Calculated properties

PET-OMat-S+D3(BJ) (machine-learned potential) run on BiSbSeTe2 in R3m, #160 finished: shear modulus (Hill average) = 21.98 GPa, Young's modulus (Hill average) = 56.47 GPa, elastic constant C11 = 81.94 GPa, elastic constant C12 = 25.83 GPa, elastic constant C13 = 32.99 GPa, elastic constant C33 = 52.11 GPa
DFT-PBEsol run on ordered Hf0.75Zr0.25O2 in P-42m, #111 finished: volume = 10.9 Å³ per atom
MACE-MPA-0 (machine-learned potential) run on BiCuOTe in P4/nmm, #129, (100) slab, 4.1 Å film finished: surface energy = 0.21 J/m²
GFN1-xTB (tight binding) run on ordered Sn0.125Si0.875C in Pm, #6, neutral antisite C on the Si sublattice (site 5 of 7), 32-atom cell finished: calculated widest gap near the Fermi level = 1.915 eV, calculated gap between filled and empty levels = 1.915 eV
HSEsol run on HfTiO4 in P21212, (010) surface, 10.2 Å film finished: electron affinity = 3.43 eV
PET-MAD-S 1.6 (machine-learned potential) run on intermetallic YHg in Pm-3m, #221, (110) slab, 15.6 Å film finished: surface energy = 1.06 J/m²
DFT-PBEsol run on ordered InSe0.5S0.5 in Pmn2_1, #31 finished: calculated band gap = 0.60 eV
DFT-PBEsol run on ordered Ge0.25Si0.75 in C2/m, #12, neutral Si vacancy (next to 2 Ge and 2 Si), 32-atom cell, Ge-rich finished: formation energy = 3.10 eV
PBE+D3(BJ) run on Sb8TeSe4S7 in Pm, #6 finished: mean distance from Se to its 2 nearest neighbours = 2.741 Å, mean distance from Te to its 2 nearest neighbours = 2.918 Å
DFT-PBEsol run on In6P3As2Sb in P-4m2, #115, neutral In self-interstitial, 24-atom cell, from the pure elements (remark: doubtful) finished: formation energy = 1.83 eV
DFT-r2SCAN run on SrCo2P2 in I4/mmm finished: density of states within about 0.2 eV of the Fermi level = 0.531 states/eV per atom, spin polarisation near the Fermi level = 30.00 %, largest spin moment on one atom = 0.479 μB
r²SCAN+rVV10 run on HfTeS2 in P2_1/m, #11 finished: calculated band gap = 0.00 eV